Cd2Cl6Ru(011) surface in Pnnm was studied in r2SCAN+rVV10, where its surface energy equals 0.43 J/m2.
O8V2Zn3 in P4332 was studied in r2SCAN, where its density equals 4.91 g/cm³, its energy above competing phases equals 14 meV/atom and its cohesive energy equals 4.94 eV/atom. Experiment gives O8V2Zn3 (Cmce) a density of 5000 kg/m³.
BrCl2In in C2/m was studied in r2SCAN+rVV10, averaged at 300 K, where its mean hole mass equals 1.84 mₑ.
Ac5AlMg2N10Si2 in P21/m was studied in r2SCAN+rVV10, where its volume equals 14.7 Å³/atom.
K2Pd6Si(210) surface in Fm-3m was studied in r2SCAN, where its surface energy equals 0.79 J/m2.
BrSSb(100) surface in Pnma was studied in r2SCAN+rVV10, where its surface energy equals 0.23 J/m2.
Within r2SCAN+U+rVV10, CuGeO3(100) surface in P21/m is found to have an ionization potential of 7.29 eV.
The (0001) surface of MgB2C2 in R-3c was studied in r2SCAN, where its work function equals 3.14 eV.
Within r2SCAN, GaW3 in P4/nmm is found to have a volume of 15.6 Å³/atom.
Within r2SCAN, TiMnOs2 in Fm-3m is found to have a shear modulus of 130 GPa and a Young's modulus of 332 GPa.
O4ReTl in I41/amd was studied in HSE06, where its computed least direct gap equals 4.31 eV and its computed band gap with spin-orbit coupling equals 4.20 eV.
Br2CaO2Pb2 in Pnma was studied in r2SCAN+rVV10, where its bulk modulus equals 19 GPa.